Simulation summary

At the r2SCAN+U level, orthorhombic Ni₂Sr₂O₅ in Pbam shows a cell volume per atom of 12.3 Å^3/atom. At the PBE level, Ti3MoAl2 in P-3m1 shows a cell volume per atom of 16.1 Å^3/atom. According to r²SCAN, Ba3Al2O5Cl2 in I4/mmm has a cell volume per atom of 16.5 Å^3/atom. At the r²SCAN level, orthorhombic NiCaSi₃ in Cmmm shows a cell volume per atom of 16.7 Å^3/atom.